Computed values

In2AsBi in I-42d
functional: PET-OMAD-S (machine-learned potential)
volume: 32.7 Å³ per atom

InY$_{2}$Ag in P4/mmm, no. 123
functional: PET-MAD-S 1.6 (machine-learned potential)
shear modulus (Hill average): 26.37 GPa
Young's modulus (Hill average): 68.96 GPa
elastic constant C11: 84.42 GPa
elastic constant C12: 49.97 GPa
elastic constant C13: 46.81 GPa
elastic constant C33: 81.77 GPa

LiZn2GaPb in I-4m2, on the lattice of LiZn2GaAl
functional: HSE06
computed band gap: 0.00 eV

VWMo$_{2}$Si$_{8}$ in P4/mmm, no. 123
functional: r²SCAN
density of states within about 0.4 eV of the Fermi level: 0.221 states/eV per atom